Simulation summary

Within MACE-MPA-0 (machine-learned potential), a neutral vacancy on the platinum sublattice (10-fold site) in Zn₆Pt₄La (P6̄m2) (33-atom simulation cell, with respect to the elemental phases) is found to have a defect formation energy of 1.77 eV. Within HSE, a neutral vacancy on the oxygen sublattice in NiIrRa₂O₆ (Fm3̄m) (30-atom simulation cell, with respect to the elemental phases) (remark: doubtful: it includes the strain energy of another functional's geometry) is found to have a defect formation energy of 2.86 eV. Within r2SCAN+SOC, a neutral Pd vacancy in TaPdZn2 (P4/mmm) (32-atom cell, from the pure elements) is found to have a defect formation energy of 1.44 eV. Within r2SCAN+SOC, a neutral vacancy on the silver sublattice (site 5 of 7) in BiAg₁₄Au (Amm2) (32-atom simulation cell, with respect to the elemental phases) (remark: doubtful: it includes the strain energy of another functional's geometry) is found to have a defect formation energy of 0.90 eV. Within r2SCAN+SOC, neutral carbon on the germanium site (site 2 of 5) in Sn₃Si₅C₃Ge₅ (Pm) (32-atom simulation cell, with respect to the elemental phases) (remark: doubtful: it includes the strain energy of another functional's geometry) is found to have a defect formation energy of 1.69 eV. Within rev-vdW-DF2, a neutral vacancy on the indium sublattice (next to 2 As and 2 Sb) in ordered In₀.₄Ga₀.₆As₀.₂Sb₀.₈ (Imm2) (30-atom simulation cell, with respect to the elemental phases) (remark: doubtful: it includes the strain energy of another functional's geometry) is found to have a defect formation energy of 1.66 eV. Within GGA-PBEsol, neutral niobium on the titanium site in Nb₂Ti₂C₃ (P1̄) (28-atom simulation cell, with respect to the elemental phases) is found to have a defect formation energy of 0.31 eV. Within LAK, a neutral interstitial hydrogen atom in Pb₇Se₃Te₄ (Cm) (42-atom simulation cell, with respect to the elemental phases) (remark: doubtful: it includes the strain energy of another functional's geometry) is found to have a defect formation energy of 1.96 eV. Within BEEF-vdW, a neutral interstitial hydrogen atom in Ni₄Zr₃Ge₂Si₂ (C2/m) (33-atom simulation cell, with respect to the elemental phases) (remark: doubtful: it includes the strain energy of another functional's geometry) is found to have a defect formation energy of 0.88 eV. A neutral vacancy on the oxygen sublattice (site 3 of 6) in Cd₃B₂O₆ (P1̄) (44-atom simulation cell, with respect to the elemental phases) was studied in r²SCAN, where its defect formation energy equals 5.15 eV. A neutral Ni vacancy (next to 6 Au and 6 Ni) in Ni7Au2 (P-31m) (27-atom cell, Au-rich) was studied in r²SCAN, where its defect formation energy equals 0.65 eV. Within PET-OMat-S (machine-learned potential), a neutral vacancy on the magnesium sublattice (next to 12 Co and 4 Mg) in Co₈NbMg₃ (P3m1) (36-atom simulation cell, with respect to the elemental phases) is found to have a defect formation energy of 2.32 eV. Neutral nickel on the silver site in Ag₂Ni₇ (P3̄1m) (27-atom simulation cell, Ni-rich chemical potentials) was studied in BEEF-vdW, where its defect formation energy equals 0.38 eV. Within GGA-PBEsol, neutral zirconium on the sulfur site (5-fold site) in ZrSc₆S₈ (Fm3̄m) (30-atom simulation cell, with respect to the elemental phases) is found to have a defect formation energy of 3.12 eV. Within LDA, a neutral vacancy on the tellurium sublattice (site 1 of 2) in SnLa₈Sb₃Te₄ (R3̄m) (32-atom simulation cell, with respect to the elemental phases) (remark: doubtful: it includes the strain energy of another functional's geometry) is found to have a defect formation energy of 4.41 eV. Neutral tellurium on the scandium site (next to 3 As and 3 Te) in Sc₃As₂Te (P6₃/mmc) (48-atom simulation cell, with respect to the elemental phases) was studied in r²SCAN, where its defect formation energy equals 5.20 eV. A neutral vacancy on the gold sublattice (site 3 of 4) in Al₃Au₈La₃ (P1̄) (28-atom simulation cell, with respect to the elemental phases) was studied in WC (remark: doubtful: it includes the strain energy of another functional's geometry), where its defect formation energy equals 1.89 eV. A neutral vacancy on the arsenic sublattice (4-fold site) in Cd₂Mg₂CsAs₃ (Pmmm) (32-atom simulation cell, with respect to the elemental phases) was studied in GGA-PBEsol, where its defect formation energy equals 2.03 eV. Within vdW-DF-cx, a neutral N vacancy (next to 5 Ti and 1 V) in Ti2VCN2 (I4mm) (30-atom cell, from the pure elements) (remark: doubtful: it includes the strain energy of another functional's geometry) is found to have a defect formation energy of 3.16 eV. Within optPBE-vdW, a neutral vacancy on the iridium sublattice (5-fold site) in Ir₂LaGeP (P4/nmm) (30-atom simulation cell, with respect to the elemental phases) (remark: doubtful: it includes the strain energy of another functional's geometry) is found to have a defect formation energy of 1.12 eV. Within r²SCAN, a neutral vacancy on the vanadium sublattice (site 2 of 2) in Mo₃V₄ (R3̄m) (28-atom simulation cell, V-rich chemical potentials) is found to have a defect formation energy of 3.63 eV. Within TM, a neutral vacancy on the cadmium sublattice (site 5 of 6) in Cd₆MgSe₆Te (R3m) (42-atom simulation cell, with respect to the elemental phases) (remark: doubtful: it includes the strain energy of another functional's geometry) is found to have a defect formation energy of 3.35 eV. A neutral vacancy on the sulfur sublattice (next to 1 Cd and 3 Zn) in ordered Cd₀.₄Zn₀.₆S₀.₆Se₀.₄ (Cm) (30-atom simulation cell, with respect to the elemental phases) was studied in r²SCAN, where its defect formation energy equals 3.48 eV. Within HSE, neutral aluminum on the indium site (site 4 of 5) in AlIn₅As₆ (Pm) (24-atom simulation cell, with respect to the elemental phases) (remark: doubtful: it includes the strain energy of another functional's geometry) is found to have a defect formation energy of -0.45 eV.